{"formula": "amorphous SiO2 with 4.1 F per nm²", "case": "etch step (*O)2SiF2 + CF3(g) → (*O)SiF2• + *OCF3 (CF3• breaking the Si-O back bond, from the O side; once the site has reacted with 1 HF), at a site where one Si atom starts bonded to F at 1.56, F at 1.57, O at 1.60, O at 1.60 Å, 1.45 nm² cell", "xc": "transition-state theory on r2SCAN+rVV10", "remark": "this method missed its lab check on barriers; one patch of a glass that a learned potential made; one site of one small amorphous model; semilocal DFT tends to lower or remove radicals' barriers; the surface is metastable, as it has a lower form", "log10 of the rate constant (s⁻¹) from the adsorbed state at 25 °C": -47.4, "log10 of the rate constant (s⁻¹) from the adsorbed state at 250 °C": -22.0, "log10 of the rate constant (s⁻¹) from the adsorbed state at 600 °C": -8.4}
{"formula": "clean Si(001)-2×1", "case": "reaction SiH2Br2(g) → SiH2Br* + Br* (dissociative adsorption; the two halves go to the two atoms of one dimer) at whichever two nearby dimer atoms give the lowest path (bare Si and bare Si), 2.36 nm² cell", "xc": "transition-state theory on r2SCAN+rVV10", "remark": "this method missed its lab check on barriers", "log10 of the rate constant in s⁻¹ from the adsorbed state at 400 °C": 11.4}
{"formula": "otherwise H-covered InN(0001)", "case": "reaction In(CH3)3(g) + NH2* → NH(In(CH3)2)* + CH4(g) (exchange with a surface group; the two bonds swap partners) at a surface In atom, H on three top atoms in four, a neighbouring In bears H, 1.30 nm² cell", "xc": "transition-state theory on HSE06-D3(BJ)//r2SCAN+rVV10", "remark": "not checked against measurements; a lower path may exist; the surface rearranged as it relaxed", "log10 of the rate constant in s⁻¹ from the adsorbed state at 400 °C": 3.2, "log10 of the rate constant in s⁻¹ from the adsorbed state at 550 °C": 4.8, "log10 of the rate constant in s⁻¹ from the adsorbed state at 700 °C": 5.9}
{"formula": "otherwise clean Si(001)-2×1 with one P atom in the nearest like top site not bonded to the site", "case": "reaction SiH2Cl* → SiH2* + Cl* (decomposition of an adsorbed fragment; the group's Cl moves to a surface Si atom that is three or more bonds from its site, and its Si atom bonds to a surface Si atom that is two bonds from its site) at the two atoms of one dimer (Si-SiH2Cl and Si-Cl), 2.36 nm² cell", "xc": "transition-state theory on r2SCAN+rVV10", "remark": "this method missed its lab check on barriers; a state with two lone dangling bonds may have a lower, spin-polarized form; may be too high, as neighbouring dimers tilt alike at a saddle; the reference surface relaxed to a lower form", "decadic logarithm of the kinetic constant for passing over the barrier, k in s⁻¹, at 400 °C": 6.9, "decadic logarithm of the kinetic constant for passing over the barrier, k in s⁻¹, at 600 °C": 8.0, "decadic logarithm of the kinetic constant for passing over the barrier, k in s⁻¹, at 800 °C": 8.7, "decadic logarithm of the kinetic constant for passing over the barrier, k in s⁻¹, at 1000 °C": 9.2}